{"compound": "tetragonal ScNbO4", "space_group": "P-4m2", "system": "on the lattice of YNbO4", "method": "r2SCAN", "average nearest-neighbor distance [Å]": 2.028, "mean distance d_avg of the 4 nearest atoms from the Sc site [Å]": 2.075}